Simulation summary

Q: What does r²SCAN give for an O atom (neighbours Ga at 1.99 Å (which has 5 O), Zn at 2.00 Å (4 O), In at 2.27 Å (6 O), In at 2.44 Å (6 O); H at 2.19 Å; 2.2 Å from the defect) at interstitial H (charge 0; as H on metal; nearest metals Zn at 1.7 Å, Ga at 2.2 Å, Ga at 2.7 Å, In at 2.9 Å and Zn at 3.2 Å) in amorphous phase of InGaZnO4 (3 K/ps quench) (remark: a learned potential made the glass; this form is never the stable one in HSE06)?
A: The net s spin on the atom (in its PAW sphere) is 0.008 electrons and the net p spin on the atom (in its PAW sphere) is 0.190 electrons.

Q: What does r2SCAN+rVV10 give for the band of the Si-C stretch of CH2 bonded to C and Si (mixed with the skeletal bend at Si bonded to C, two Cl and O; symmetric Si-O stretch of O bonded to two Si; one mode per cell) at the reacting site after the step O-H* + Si(nPr)Cl3 → O-Si(nPr)Cl2* + HCl on (101) surface of α-cristobalite SiO2 with 4.9 Q³ silanols/nm² (A_cell = 1.6 nm²) (remark: the product may have lower forms)?
A: The mean length of the stretching bonds is 1.841 Å, the Cartesian force constant between the bond's two atoms (along the bond) is 15.8 eV/Å² and the share of the named motion in the band is 33 %.